First-principles data

Within r²SCAN+rVV10, BaSi6N8 (101) (space group Imm2) is found to have a surface energy of 2.36 J/m2.
Within r²SCAN, with independent particles, La2Zn3Ge6 (space group Cmcm) (gap: HSE06) is found to have a thickness for an optical density of 3 at 193 nm of 47 nm, a film's refractive index n at 193 nm of 0.99 and a film's extinction coefficient k at 193 nm of 2.37.